| formula | case | functional | remark | oxygen-17 quadrupolar coupling C_Q [MHz] |
|---|---|---|---|---|
| amorphous InGaZnO$_{4}$ with a low mass density of 5.53 g cm⁻³ | O atom (bonded to 3 In; to 3 In and 1 Zn without the defect; 2.47 Å from the defect) at an O vacancy holding one H (charge -1; as H on metal; the missing O was bonded to 4 In; nearest metals In at 1.9 Å, In at 2.0 Å, In at 2.5 Å, In at 2.7 Å and Ga at 3.6 Å) | HSE06 on r2SCAN geometries | such values missed their lab check; a learned potential made the glass; metals trap two of the electrons, and in HSE06 such forms are almost never as stable as charge +1; includes a lasting rearrangement of the glass | -4.64 |